Simulation summary

a bilayer of α-In2Se3-type Al2Te3 (fourfold side down) midway between AbBcA BaAcB and AbBcA CbBaC stacking (stacking written from the bottom layer up, anion sites capitalized) was studied in DFT-LDA (remark: not checked against measurements; rough, as the gap is nearly or fully closed), where its energy relative to AbBcA BaAcB stacking equals 21.48 meV per unit cell, its interlayer spacing between the facing atomic planes equals 3.462 Å and its electrostatic potential step (vacuum above minus below) equals -2061.3 mV.